DFT results

amorphous ZrO2/Nb3Ir interface by r2SCAN with HSE06 band edges (remark: a learned potential made the glass; doubtful) -> Schottky barrier to the valence band 4.03 eV
4H-SiC with an amorphous Si0.5Y0.5O1.5N0.17 overlayer by r2SCAN with hybrid band edges (remark: a learned potential made the glass) -> barrier height for holes going from the semiconductor to the insulator 1.76 eV